Calculated properties

- Ti2Ru3Sb2 (space group R3m, rhombohedral), (11-20) face, 4.4 Å slab: HSE E_vac − E_CBM 3.86 eV
- Ba3Lu2O6 (space group I4/mmm, tetragonal): EV93 directional harmonic mean hole mass ⟨1/m_h*⟩⁻¹ 1.562 mₑ
- BaGa3 (space group P63/mmc, hexagonal), (10-11) face, 7.3 Å slab: HSE (remark: doubtful: it includes the strain energy of another functional's geometry) surface formation energy 0.54 J m⁻²
- HfAgCuIn (space group F-43m, cubic): PET-OMAD-S (machine-learned potential) lowest Γ-point phonon frequency excluding acoustic modes (imaginary reported as negative) 116.5 cm⁻¹
- Fe2CoGe (space group F-43m), Sc substituting for Co, 1 in 8: r²SCAN substitutional energy 0.44 eV
- Mn3Ge (space group Pm-3m): optPBE-vdW (remark: doubtful: it includes the strain energy of another functional's geometry) ΔH_f 0.00 eV per atom
- Mo3ReS4Se4 (space group Imm2, orthorhombic), neutral Re_i, 24-atom supercell, referenced to the pure elements: r2SCAN+rVV10 (remark: doubtful: the cells may differ in a second way, such as a distortion that only some of them made, so their differences needn't come from the stated change) formation enthalpy 3.87 eV
- CuTiZrS4 (space group Imma), neutral Cu vacancy, 28-atom cell: GFN1-xTB (tight binding) DOS within ~0.4 eV of E_F 1.293 states/eV per atom
- Ti4CuAl3 (space group R3m, rhombohedral), (11-20) face, 4.3 Å slab: GGA-PBEsol WF 3.87 eV
- InB4Sb5 (space group Cm, monoclinic), neutral V_B (site 1 of 2), 30-atom supercell, referenced to the pure elements: rMS-RPBEl (remark: doubtful: it includes the strain energy of another functional's geometry) formation enthalpy -0.75 eV
- Ca2Mg3Ga (space group R-3m, rhombohedral), neutral Ga_Mg, supercell size: 24 atoms: AM05 DOS within ~0.4 eV of E_F 0.599 states/eV per atom
- RuCo6Cu5 (space group Pm, monoclinic): GGA-PBEsol DOS within ~0.4 eV of E_F 0.999 states/eV per atom, spin polarisation near the Fermi level -45.80 %, maximum spin magnetic moment on a single atom 1.700 Bohr magnetons
- LiRaFeF6 (space group P312, trigonal): GGA-PBEsol computed band gap E_g 1.57 eV
- HfV6Sn6 (space group P6/mmm, hexagonal): GGA-PBEsol bulk modulus K 140 GPa
- D011 nickel trialuminide, Pt_Ni, 1 in every 8 substituted: GGA-PBEsol substitutional energy -0.88 eV
- Zn6Se5Te (space group P31m, trigonal), neutral V_Zn (site 2 of 3), supercell size: 36 atoms: GGA-PBEsol M_tot per cell 0.003 Bohr magnetons, maximum spin magnetic moment on a single atom 0.000 Bohr magnetons
- W4Ir5Zn (space group P4/mmm, tetragonal), neutral C_i, supercell size: 40 atoms: EV93 DOS within ~0.4 eV of E_F 0.458 states/eV per atom
- CsCaHF2 (space group P4/mmm, tetragonal): GGA-PBEsol bulk modulus K 42 GPa
- HfNi11P (space group C2/m, monoclinic), neutral V_Ni (next to 1 Hf, 12 Ni and 1 P), 26-atom supercell, referenced to the pure elements: r²SCAN formation enthalpy 1.17 eV
- Ti4MnBi2 (space group I4/mcm, tetragonal), (100) face, 10.4 Å slab: rMS-RPBEl DOS within ~0.2 eV of E_F 0.721 states/eV per atom, spin polarisation near the Fermi level 28.36 %, maximum spin magnetic moment on a single atom 0.409 Bohr magnetons
- Y2GeAs, film, in (010) orientation,, with a thickness of about 11 Å, orientation given in the ordered crystal's own axes: HSE DOS within ~0.2 eV of E_F 0.274 states/eV per atom
- Si4Ge3Sn (space group Amm2), neutral Si vacancy (next to 2 Ge, 1 Si and 1 Sn), 32-atom cell, from the pure elements: AM05 (remark: doubtful: it includes the strain energy of another functional's geometry) formation enthalpy 1.11 eV
- V2MoSi (space group P42/mmc, tetragonal), neutral Si_V, supercell size: 32 atoms: HSE (remark: doubtful: the average over energy may be far from the value at the Fermi level itself, and can even change the other way) DOS within ~0.4 eV of E_F 0.400 states/eV per atom
- V3Cr3Mn2 (space group Pmmm), neutral V vacancy (site 2 of 3), 32-atom cell, from the pure elements: HSE (remark: doubtful: it includes the strain energy of another functional's geometry) formation enthalpy 5.25 eV
- Ag2Al (space group C2/c, monoclinic), (001) face, 11.5 Å slab: MGGAC DOS within ~0.2 eV of E_F 0.287 states/eV per atom
- Cu2B2S2TeSe (space group C2): SOGGA (remark: doubtful) directional harmonic mean hole mass ⟨1/m_h*⟩⁻¹ 0.406 mₑ
- CsMnBiCl6 (space group P312), (11-20) surface, 13.7 Å film: GGA-PBEsol net magnetization 0.56 μB/atom
- SrScP, film, in (100) orientation,, thickness ≈ 10 Å, indices referred to the ordered cell, Zr substituted for the outermost Sc: EV93 DOS within ~0.2 eV of E_F 0.961 states/eV per atom
- PdAg2 (space group Pnma, orthorhombic): MACE-MPA-0 (machine-learned potential) volume 17.4 Å³ per atom
- Sc4C3 (space group I-43d, cubic), Au_Sc, 1 in every 16 substituted: HSE computed largest energy gap near the Fermi level 0.879 eV, computed ε(lowest unoccupied) − ε(highest occupied) 0.000 eV
- InSn2Te3 (space group P-3m1, trigonal), (11-20) face, 6.6 Å slab: r2SCAN+SOC WF 4.47 eV
- Ca3Ir2Ge4 (space group C2/m, monoclinic), Mn_Ir, 1 in every 8 substituted: HSE DOS within ~0.4 eV of E_F 0.337 states/eV per atom, spin polarisation near the Fermi level -2.63 %, M_tot per cell 3.603 Bohr magnetons, maximum spin magnetic moment on a single atom 3.798 Bohr magnetons